Simulation summary

Crystal	Space group	System	Theory	Remark	Formation energy [eV]
orthorhombic Ta₂NbW₅	Pmm2	neutral W monovacancy (site 2 of 3), 32-atom cell, from the pure elements	HSE06	doubtful: it includes the strain energy of another functional's geometry	4.17
monoclinic Zn₅SSe₃Te	Cm	neutral Te self-interstitial, 30-atom cell, from the pure elements	PBEsol	-	2.67
monoclinic Ni₅As₂	C2/c	neutral Ni monovacancy (11-fold site), 28-atom cell, Ni-rich	PBEsol	-	0.14
cubic NiGe₂	Fm3̄m	neutral C interstitial, 24-atom cell, Ni-rich	LDA	doubtful: it includes the strain energy of another functional's geometry	3.65
monoclinic MgLaCu₂Si₂	C2/m	neutral Mg on the Si site, 24-atom cell, from the pure elements	LDA	doubtful: it includes the strain energy of another functional's geometry	1.12
trigonal ZrTi₂N₃	P3̄m1	neutral Zr monovacancy, 48-atom cell, from the pure elements	PBEsol	-	3.17
triclinic Sn₂GeSi₂	P1	neutral Sn on the Ge site (next to 2 Si and 2 Sn), 30-atom cell, from the pure elements	r2SCAN	-	0.07
cubic WRh₇	Fm3̄m	neutral W on the Rh site (next to 12 Rh), 32-atom cell, Rh-rich	PET-OMAD-S (machine-learned potential)	-	-0.24